Calculated properties

RPBE on rescaled PBEsol geometries gives the step along [1-10] on the (110) surface of RuAl in Pm-3m, No. 221 (single-height unreconstructed steps separated by 6.0 Å terraces on (2 2 -1), edge termination ranked second in stability by PBEsol at the centre of the chemical potential window, lowest coordination number 7 on Ru, 0.5 Al atoms missing per period with respect to bulk and terraces) (remark: such dipoles came out smaller than the few measured ones) a step dipole moment per repeat unit (positive when it reduces the work function) of 0.011 D.